[r²SCAN] Sc4NiPdCu2 (R-3m): imaginary part of the interband dielectric function at 3 eV = 7.0, imaginary part of the interband dielectric function at 5 eV = 9.5
[r²SCAN] Zr6NiS2 (P-62m): mean Bader effective charge QB of Zr = 0.87 e, mean Bader effective charge QB of Ni = -1.88 e, mean Bader effective charge QB of S = -1.68 e
[r²SCAN] Nb14FePt (P4/mmm): Fe spin moment magnitude (with SOC) = 2.35 Bohr magnetons, net spin magnetic moment including spin–orbit interaction = 0.71 μB per formula unit
[r²SCAN] CsCl-type CaPd: V/N = 21.5 Å³ per atom
[r2SCAN+U] chromium monoxide (CrO) (Cccm): K0 = 151 GPa
[r2SCAN + spin-orbit coupling] K2SeO4 (Pnma): r²SCAN bandgap including SOC = 4.76 eV
[r2SCAN+U] CuNiF4 (P21/c): E_form = -2.09 eV/atom
[r²SCAN] Ba2ZrTiN4 (P4mm): V/N = 17.1 Å³ per atom
[r²SCAN] Sr2CaTi3O9 (Fmm2): conduction-band effective mass along a = 0.56 m_0, electron effective mass along [001] = 0.65 m_0, effective mass of electrons along the crystallographic b axis = 3.4 m_0
[r²SCAN] ScAl2 (Cmmm): mean Sc Bader volume = 12.0 Å^3, mean Al Bader volume = 21.0 Å^3
[r2SCAN+rVV10] PaOTe (P4/nmm): plasma frequency ωp = 1.04 eV, square root of the mean-square Fermi velocity = 1.62 ×10⁵ m/s, product of electrical resistivity ρ and carrier mean free path λ = 78.9 ×10⁻¹⁶ Ω m², min. plasma freq. = 0.85 eV, maximum plasma frequency = 1.12 eV, ρ × λ (best axis) = 68.8 ×10⁻¹⁶ Ω m²
[r²SCAN] NbV6W5 (Immm): E_form = -0.05 eV/atom
[r²SCAN] Zr3Ta (Cmcm): Zr-4d N(EF) per eV per Zr atom = 0.70, Ta-5d N(EF) per eV per Ta atom = 0.75
[r²SCAN] Rb2Au2Pb (C2/c): E_form = -0.31 eV/atom
[r2SCAN+U] RbMoF6 (Immm): distance between the nearest molybdenum and fluorine atoms = 1.88 angstrom, distance between the nearest rubidium and fluorine atoms = 2.78 angstrom
[r2SCAN+rVV10] C13H10Br2FNO (P-1): single-crystal elastic constant C11 = 19.5 GPa, single-crystal elastic constant C12 = 10.5 GPa, single-crystal elastic constant C13 = 8.2 GPa, single-crystal elastic constant C22 = 17.0 GPa, single-crystal elastic constant C23 = 8.9 GPa, single-crystal elastic constant C33 = 18.6 GPa